First-principles data

When B2 ZnLa is calculated with DFT-LDA (remark: without LO-TO splitting), the highest optical phonon frequency at Γ is 117 cm⁻¹.
We ran DFT (PBEsol) on orthorhombic V₂NiNbSi₄ (space group Pmm2) and found that its crystallographic density Dx is 5.780 g cm⁻³, its average nearest-neighbor distance is 2.437 angstrom, its unit-cell edge length a is 3.311 angstrom, its lattice parameter b is 7.277 angstrom, its lattice parameter c is 4.362 angstrom and its ⟨d⟩ from the Ni site to its 12 NNs is 2.633 angstrom.
When wurtzite SiGe (space group P63mc) is calculated with HSE06 hybrid DFT, the computed lowest direct band-gap energy E_dir is 1.139 eV.
When LaNi2Ge2 (space group I4/mmm) (at 8 GPa) is calculated with DFT-LDA, the V/N is 15.6 Å³/atom.
When monoclinic Sb₄PO₄I (space group C2/m) is calculated with HSE06 hybrid DFT, the computed bandgap is 0.44 eV.
When orthorhombic VNb₂KO₈ (space group Pmmn) is calculated with PBE+U, the net magnetization is 0.00 μ_B/atom.
We ran MACE-MPA-0 (machine-learned potential) on CaF2-type nickel disilicide (-0.75% isotropic strain within the (001) plane) and found that its lowest zone-centre optic mode frequency (negative when imaginary) is 262.9 cm⁻¹.
When monoclinic HfSi₅N₈ (space group Pm) is calculated with GFN1-xTB (tight binding) (remark: doubtful), the me* is 5.68 m_0.